Simulation summary

atomic N adsorbed on chlorinated rutile TiO2(110), with 2.6 terminal Cl and 2.6 bridging Cl per nm², coverage 0.87 per nm², reacted: NCl (with Cl from the surface, on Ti) by rev-vdW-DF2//r²SCAN+rVV10 (remark: not checked against measurements; depends on the slab's thickness; other products may be lower) -> reactive adsorption energy from the gas (negative if exothermic) -2.23 eV
RuAl (ruthenium aluminide) [No. 221], zirconium replacing ruthenium by LAK + defect scattering theory (remark: not checked against measurements; may not be converged with the cell's size) -> residual resistivity in the dilute limit 8.89 μΩ cm per at.%